tetragonal ZnAuIrHf in I-4m2, #119 by r2SCAN meta-GGA → absolute value of the nuclear quadrupole coupling constant of zinc 3.58 MHz, maximum zinc nuclear quadrupole resonance (NQR) frequency 1.08 MHz
NaGdCu6O8 in Pm-3 by r2SCAN+U → absolute value of the nuclear quadrupole coupling constant of gadolinium 27.5 MHz, maximum gadolinium nuclear quadrupole resonance (NQR) frequency 14.3 MHz, Cu-site Vzz -3.64 ×10²¹ V/m², EFG asymmetry (Cu) 0.12, absolute value of the nuclear quadrupole coupling constant of copper 19.3 MHz, maximum copper nuclear quadrupole resonance (NQR) frequency 9.70 MHz
La2YInN in P4/mmm by r2SCAN+rVV10 → absolute value of the nuclear quadrupole coupling constant of nitrogen 0.537 MHz, maximum nitrogen nuclear quadrupole resonance (NQR) frequency 0.403 MHz
LaPdGa2Ge in Imm2 by r2SCAN meta-GGA → absolute value of the nuclear quadrupole coupling constant of palladium 80.9 MHz, maximum palladium nuclear quadrupole resonance (NQR) frequency 23.6 MHz, Ge-site Vzz -6.13 ×10²¹ V/m², EFG asymmetry (Ge) 0.46, absolute value of the nuclear quadrupole coupling constant of germanium 29.0 MHz, maximum germanium nuclear quadrupole resonance (NQR) frequency 4.76 MHz
orthorhombic MnTa2B2 in Immm, #71 by r2SCAN meta-GGA → absolute value of the nuclear quadrupole coupling constant of manganese 24.6 MHz, maximum manganese nuclear quadrupole resonance (NQR) frequency 7.20 MHz, B-site Vzz -0.36 ×10²¹ V/m², EFG asymmetry (B) 0.55, absolute value of the nuclear quadrupole coupling constant of boron 0.349 MHz, maximum boron nuclear quadrupole resonance (NQR) frequency 0.183 MHz
triclinic CoCu2NaF6 in P1, #1 by r2SCAN+U → absolute value of the nuclear quadrupole coupling constant of cobalt 90.2 MHz, maximum cobalt nuclear quadrupole resonance (NQR) frequency 19.2 MHz
monoclinic NiTa2Ge in P21/m, #11 by r2SCAN meta-GGA → absolute value of the nuclear quadrupole coupling constant of germanium 7.97 MHz, maximum germanium nuclear quadrupole resonance (NQR) frequency 1.33 MHz
triclinic C24H40CoN2Si2 in P-1, #2 by r2SCAN+rVV10 → absolute value of the nuclear quadrupole coupling constant of cobalt 138 MHz, maximum cobalt nuclear quadrupole resonance (NQR) frequency 27.8 MHz, Si-site Vzz 1.37 ×10²¹ V/m², EFG asymmetry (Si) 0.38
Sc2TiSnN in P4/mmm by r2SCAN meta-GGA → absolute value of the nuclear quadrupole coupling constant of titanium 66.0 MHz, maximum titanium nuclear quadrupole resonance (NQR) frequency 14.1 MHz, Sn-site Vzz -2.49 ×10²¹ V/m², EFG asymmetry (Sn) 0.00, N-site Vzz -2.06 ×10²¹ V/m², EFG asymmetry (N) 0.00
trigonal HfAl2Ba3O8 in P-3m1, #164 by r2SCAN meta-GGA → absolute value of the nuclear quadrupole coupling constant of hafnium 363 MHz, maximum hafnium nuclear quadrupole resonance (NQR) frequency 77.9 MHz
orthorhombic YSeO3Cl in Pnma, #62 by r2SCAN meta-GGA → absolute value of the nuclear quadrupole coupling constant of chlorine 10.9 MHz, maximum chlorine nuclear quadrupole resonance (NQR) frequency 5.53 MHz
YAgGa in C2/m by r2SCAN meta-GGA → absolute value of the nuclear quadrupole coupling constant of gallium 23.1 MHz, maximum gallium nuclear quadrupole resonance (NQR) frequency 11.7 MHz
tetragonal Gd2VO8As in I-4m2, #119 by r2SCAN meta-GGA → absolute value of the nuclear quadrupole coupling constant of arsenic 24.8 MHz, maximum arsenic nuclear quadrupole resonance (NQR) frequency 12.4 MHz
orthorhombic Bi2CoLa5 in Pbam, #55 by r2SCAN+rVV10 → absolute value of the nuclear quadrupole coupling constant of bismuth 95.0 MHz, maximum bismuth nuclear quadrupole resonance (NQR) frequency 15.3 MHz
rhombohedral AlCrVC in R3m, #160 by r2SCAN meta-GGA → absolute value of the nuclear quadrupole coupling constant of chromium 3.14 MHz, maximum chromium nuclear quadrupole resonance (NQR) frequency 1.75 MHz, Al-site Vzz -3.05 ×10²¹ V/m², EFG asymmetry (Al) 0.06, absolute value of the nuclear quadrupole coupling constant of aluminum 10.8 MHz, maximum aluminum nuclear quadrupole resonance (NQR) frequency 3.24 MHz
monoclinic MgAs2Se4 in C2/m, #12 by r2SCAN meta-GGA → absolute value of the nuclear quadrupole coupling constant of arsenic 15.8 MHz, maximum arsenic nuclear quadrupole resonance (NQR) frequency 8.28 MHz